{"compound": "gas-phase dissociative ionization e⁻ + Sc(tBu)Cl2 → Sc(tBu)Cl⁺ + Cl + 2 e⁻", "method": "r2SCAN-D4//ωB97X-D3(BJ)", "remark": "not checked against measurements", "Eth (thermochemical, 0 K) [eV]": 11.08}
{"compound": "cubic Y2O3", "space_group": "Ia-3, No. 206", "system": "N-Si pair (NO–SiY), charge 0, C1 symmetry, local vibrational mode: the 3rd highest of 4", "method": "RPBE at r2SCAN's lattice", "remark": "its lab check passed, but had no case like this", "harmonic wavenumber [cm⁻¹]": 682}
{"compound": "P_Si substituent at a Si dangling-bond site with three N back-bonds near the Si3N4/polar-Al0.25Ga0.75N interfaces", "system": "1.0 Å into amorphous Si3N4 from interface 2 (N face, (000-1), of Al0.25Ga0.75N)", "method": "r2SCAN", "remark": "one site in one model; a metastable level in HSE06; the defect moves or rebonds away from this site; the same calculation in HSE06 missed its lab check", "thermodynamic charge transition level ε(+2/+1) referenced to the Al0.25Ga0.75N valence band maximum [eV]": 1.33}
{"compound": "chlorine-passivated Si0.5Ge0.5(100)-2×1 surface (one Cl on each dimer atom)", "system": "surface Si atom (bonded to Cl and Ge, and to 2 O of the adsorbate; 1.4 Å below the adsorbate-free surface's top heavy atom) beside reacted O2 (split into 2 × O (on Si)), θ = 0.82 nm⁻²", "method": "r2SCAN+rVV10", "remark": "one random arrangement of the alloy; other products may be lower", "Si–Cl bond length [angstrom]": 2.01, "Si–Ge bond length [angstrom]": 2.44, "shortest Si–O bond length to the adsorbate [angstrom]": 1.61, "longest surface–adsorbate Si–O bond [angstrom]": 1.62}